Calculated properties

formula & case & functional & remark & result \\
\hline
alpha-cristobalite SiO$_{2}$ (101) surface carrying 4.9 × 10¹⁴ single silanols/cm² & band of the O-H stretch of weakly hydrogen-bonded OH bonded to Si (the higher in wavenumber of 2 such; 3 modes per cell) at the reacting site before the step O-H* + HfCp2Cl2 → O-Hf(C5H5)2Cl* + HCl, A$_{cell}$ = 1.6 nm² & r2SCAN+rVV10 & such values missed their lab check in r2SCAN+rVV10; rough for a hydrogen-bonded group & anharmonic wavenumber (Morse estimate) 3582 cm-1 \\
amorphous oxide of Ga and Zn in the atomic ratio 5:1 & Ga atom (bonded to 5 O at 1.83 to 2.18 Å), defect-free, melt-quenched sample 4 & HSE06 on r2SCAN geometries & such values missed their lab check; a learned potential made the glass & quadrupole coupling C_Q of ⁷¹Ga -11.2 MHz \\
reaction Si3H8* → SiH3SiH2* + SiH3* on Si-terminated PtSi(011) (axes b < a < c) precovered with 3.8 CH2CHCH2 per nm² & lateral cell area: 1.58 nm² & RPBE//rev-vdW-DF2 & the layer rearranges into a higher form than its reference, and a lower one may exist; a lower path, on which other bonds change too, may exist; the reactant is unbound in this method, so this means little & activation barrier from the adsorbed reactant 2.79 eV \\
gaseous Fe(CO)3(NMe3) & name: tricarbonyl(trimethylamine)iron & binary-encounter-Bethe (BEB) theory on G0W0 levels//ωB97X-D3(BJ) & not checked against measurements & electron-impact ionization rate coefficient (Maxwellian electrons, kT = 2 eV) 1.1e-15 m³/s; electron-impact ionization rate coefficient (Maxwellian electrons, kT = 3 eV) 6e-15 m³/s; electron-impact ionization rate coefficient (Maxwellian electrons, kT = 5 eV) 3.2e-14 m³/s; electron-impact ionization rate coefficient (Maxwellian electrons, kT = 10 eV) 1.6e-13 m³/s \\
the reaction Ti(CH3)Cl3* + SiH3* → Ti(CH3)Cl2* + SiH3Cl* on Si/Ti-terminated C54-TiSi2(131) (axes a < b < c) & - & harmonic transition-state theory on r2SCAN+rVV10//rev-vdW-DF2 & the same calculation in rev-vdW-DF2 missed its lab check on barriers; the barrier may be too low, as DFT didn't follow the whole path & log10 of the forward rate constant in s⁻¹ (200 °C, per site at unit coverages) -4.1; log10 of the forward rate constant in s⁻¹ (300 °C, per site at unit coverages) -1.1; log10 of the forward rate constant in s⁻¹ (400 °C, per site at unit coverages) 1.1; log10 of the backward rate constant in s⁻¹ (300 °C, per site at unit coverages) -0.4 \\
amorphous oxide of In and Zn in the atomic ratio 1:1 & Zn atom (bonded to 4 O at 1.89 to 2.00 Å), defect-free, melt-quenched sample 7 & HSE06 on r2SCAN geometries & such values missed their lab check; a learned potential made the glass & quadrupole coupling C_Q of ⁶⁷Zn -23.1 MHz \\
a-InGaZnO (In:Ga:Zn = 2:1:3) & O atom (bonded to 1 In and 3 Zn; 3.62 Å from the defect) at an O vacancy holding two H (charge 0; as two H on metals; the missing O was bonded to 3 In and 1 Zn; nearest metals In at 2.0 Å, Zn at 2.3 Å, In at 2.5 Å, In at 2.5 Å and Zn at 2.6 Å) & DFT-r2SCAN & not checked against measurements; a learned potential made the glass; with the core hole its sign may differ & initial-state O 1s binding-energy shift (relative to its element's mean in the defect-free film) -0.69 eV; initial-state O 1s binding-energy shift (relative to the same atom without the defect) -0.03 eV \\
amorphous In-Ga-Zn oxide (In:Ga:Zn = 1:1:4) & O atom (neighbours Ga at 1.87 Å (which has 4 O), Zn at 2.00 Å (4 O), Zn at 2.07 Å (4 O), Zn at 2.15 Å (4 O); 3.15 Å from the defect) at an O vacancy (charge +2; the missing O was bonded to 1 In, 1 Ga and 2 Zn; nearest metals Zn at 2.6 Å, In at 2.6 Å, Ga at 2.7 Å, Zn at 2.8 Å and Ga at 3.2 Å) & HSE06 ΔSCF on r2SCAN geometries & not checked against measurements; a learned potential made the glass; without the cell's charged background, about 0.2 eV higher per unit of positive charge & core-level O 1s binding-energy shift (relative to its element's mean in the defect-free film) 0.74 eV \\
adsorbate-free Pt(111) surface & ordered monolayer of the sulfonic acid C18H38O3S (R-SO3H → RSO3* + ½ H2, R = octadecyl), areal density 5 nm⁻², 1-molecule supercell & rev-vdW-DF2 & not checked against measurements & work function of the uncoated surface 5.99 eV \\
non-crystalline Ti$_{36}$W$_{24}$N$_{40}$ & melt-quench model & LDA on PBEsol geometries & its elements have begun to separate, so it may depend on the cell's size; a learned potential made the glass & density of states at the Fermi level 0.49 states/(eV atom) \\
hydrogenated amorphous silicon, with 10% H (modelled as H12Si108) & reaction Si-H + H2S → Si-SH + H2 of one molecule with one Si-H bond, at one 1.5 Å bond picked as typical, with the attacked Si bonded to 1 H and 3 Si, and the leaving H to 1 Si & PBE0-D3(BJ) on r2SCAN+rVV10 geometries & barely checked against measurements; a learned potential made the glass; other bonds change too; probably about 0.2 eV too low, to judge by coupled cluster on molecules; includes the molecule's move from another atom, where it may react more easily & activation barrier (from the molecule's lowest state beside the bond) 2.23 eV \\
gas-phase dissociative ionization e⁻ + MoF5(hmds) → MoF4(hmds) + F⁺ + 2 e⁻ & hmds: bis(trimethylsilyl)amido & r2SCAN-D4//ωB97X-D3(BJ) & not checked against measurements & thermochemical threshold energy at 0 K 21.33 eV \\
Si & Li in an interstitial position adjacent to an Au substitutional, charge 0, spin 1, about C3v symmetry, nucleus: Li with 9 Si at 2.47 to 2.76 Å and 1 Au at 2.48 Å, part of the defect, 2.48 Å from the atom with the most spin & DFT-HSE06 & the ground state is unsure & principal ⁷Li hyperfine value (smallest in size) -1.40 MHz; principal ⁷Li hyperfine value (middle in size) -1.84 MHz; principal ⁷Li hyperfine value (largest in size) -1.84 MHz \\
fluorinated monoclinic HfO$_{2}$($\bar{1}$11) surface (18.3 F/nm²) & Cl atom (bonded to Ta; Cl-Ta 2.29 Å; one of 2 alike) of intact adsorbed TaCl5, adsorption density 0.76 nm⁻² & PBEsol ΔSCF on r2SCAN+rVV10 geometries & not checked against measurements; the surface is metastable, as it has a lower form; partly dissociated, with a bond stretched by over 18%; a bond of the surface opens & core-level Cl 2p3/2 binding-energy shift (relative to Cl bonded to Ta in gaseous TaCl5, a mean over 5 such atoms) -0.18 eV \\
monoclinic (P21/c) HfO2 with Ca on 6.25% of the cation sites and Ta on 12.5% of the cation sites & stress-free, one quasi-random Hf26Ta4Ca2O64 cell & r2SCAN+rVV10 & not checked against measurements & Hill bulk modulus 184 GPa; Hill shear modulus 101 GPa \\
gaseous InMe2(OCH2CF3) & name: dimethyl(2,2,2-trifluoroethoxo)indium & G0W0@ωB97X-D3(BJ)//ωB97X-D3(BJ) & not checked against measurements & binding energy of occupied level 8 (counted from the highest, with levels of like energy grouped) 14.9 eV; binding energy of occupied level 9 (counted from the highest, with levels of like energy grouped) 15.1 eV; binding energy of occupied level 10 (counted from the highest, with levels of like energy grouped) 15.2 eV; binding energy of occupied level 11 (counted from the highest, with levels of like energy grouped) 15.7 eV; binding energy of occupied level 12 (counted from the highest, with levels of like energy grouped) 16.2 eV; binding energy of occupied level 13 (counted from the highest, with levels of like energy grouped) 16.8 eV \\